Simulation summary

Compound  Theory  d_TS(ad–Cu), shortest, lowest-barrier hop [Å]  Height above the topmost atom of the clean surface at the saddle point of the lowest-barrier hop [Å]  Bader partial charge at the lowest-barrier hop's transition state [e]  Adatom local spin magnetic moment, magnitude, by Hirshfeld analysis at the saddle of the minimum-barrier hop [μ_B]
one Mo adatom on the Cu(110) surface biaxially compressed by 3%  r2SCAN+rVV10  2.47  1.27  0.40  3.36